compound	theory	minimum Cu-Cu internuclear distance [Å]
Σ33 (714)[11-2] symmetric tilt grain boundary in fcc Cu	r2SCAN meta-GGA	2.24